crystal & space group & system & theory & result \\
\hline
w-boron nitride & - & neutral B vacancy (VB), 48-atom cell, B-rich & r2SCAN & formation energy 7.95 eV \\
BeCo & Pm-3m & Fe substituting for Be, 1 in 16 & SevenNet-l3i5 (machine-learned potential) & substitution energy 1.22 eV \\